Within r²SCAN+rVV10, Nb on W's site beside P on S's site in free-standing monolayer 2H-WS2 (remark: not checked against measurements) is found to have a formation energy when neutral (from bcc Nb, black P, bcc W and α-S) of 1.52 eV.